germanous oxide (GeO) (Pmn21)
functional: r2SCAN + SOC
undoped thermopower at 600 K with ∇T along a: -585 μV/K
undoped thermopower at 900 K with ∇T along a: -445 μV/K
undoped b-axis Seebeck coefficient at 600 K: -142 μV/K
undoped b-axis Seebeck coefficient at 900 K: -99 μV/K
Seebeck coefficient Sc of the undoped material at 600 K: 322 μV/K
Seebeck coefficient Sc of the undoped material at 900 K: 234 μV/K

ordered Cd0.75Zn0.25Se (P-43m)
functional: HSE06 + SOC
intrinsic carrier concentration ni at T = 900 K: 1.4e+15 per cm³